At the r2SCAN+rVV10 level, the Bi₂Ge₂Se₅ (010) surface (#8) (11.5 Å film) shows an ionization potential of 4.79 eV.